Computed values

crystal; space group; system; theory; remark; energy per atom referenced to the Pm-ordered phase with 44% unlike pairs [meV per atom]
In3PAs2; Pm, no. 6; Pm ordering, 50% unlike pairs; BLYP; doubtful: it includes the strain energy of another functional's geometry; 0.696